DFT results

We ran HSEsol on an atomically thin sheet of SeTeV (remark: doubtful) and found that its E_vac − E_VBM is 5.11 eV.
When Cr3MnTe4 (space group P2/m) is calculated with PBEsol, the net magnetization is 1.80 Bohr magnetons per atom.